Calculated properties

crystal, symmetry, theory, result
hafnon (HfSiO₄), -, r2SCAN meta-GGA, m*_DOS (electrons) 10 m_e; effective density of states for electrons at T = 300 K 8.3e+20 per cm³; energy separation between the two lowest conduction bands 0.00 eV; valence-band hole effective mass 2.4 m_e; mh* (DOS) 3.5 m_e; hole effective density of states (Nv) at 300 K 1.6e+20 per cm³
KCrP₂O₇, P2₁/c, r2SCAN+U, m*_DOS (electrons) 26 m_e; effective density of states for electrons at T = 300 K 3.2e+21 per cm³; gap to the next-higher conduction band in the same spin channel 0.00 eV; mh* (DOS) 17 m_e; hole effective density of states (Nv) at 300 K 1.8e+21 per cm³; separation of the two highest valence bands in the VBM spin channel 0.00 eV
SrPbZn₂O₂S₂, P3m1, r2SCAN meta-GGA, m*_DOS (electrons) 0.34 m_e; effective density of states for electrons at T = 300 K 4.9e+18 per cm³; energy separation between the two lowest conduction bands 0.54 eV; valence-band hole effective mass 2.4 m_e; mh* (DOS) 9.4 m_e; hole effective density of states (Nv) at 300 K 7.2e+20 per cm³
YbBPO₅, P3₂21, r2SCAN meta-GGA, m*_DOS (electrons) 0.47 m_e; effective density of states for electrons at T = 300 K 8.1e+18 per cm³; energy separation between the two lowest conduction bands 1.88 eV; ΔE(VB1–VB2) 0.00 eV